Calculated properties

| formula | symmetry | method | result |
|---|---|---|---|
| TlCuZrSe3 | Cmcm, #63 | r²SCAN+rVV10 | volume 23.4 Å³ per atom |
| ReCuAl2 | P4/mmm | r2SCAN | net magnetic moment 0.00 μB per atom |
| NaTlGa2Te3 | C2/m, #12 | r²SCAN+rVV10 | net magnetic moment 0.00 μB per atom |
| ordered LuInTe1.6Se0.4 | R-3m, #166 | r²SCAN with the gap of HSE06, with independent particles | film's extinction coefficient k at 365 nm 2.26; film's refractive index n at 365 nm 4.14 |